{"compound": "cubic Mn₃Co₈Si₅", "space_group": "Pm3̄m, No. 221", "system": "isolated Be solute atom", "method": "DFT (r2SCAN)", "E_sol(Be_Si) [eV]": -0.67, "heat of solution of beryllium on the silicon sublattice at the solubility limit [eV]": 0.35, "misfit volume of substitutional beryllium on the silicon sublattice [Å3]": -4.5}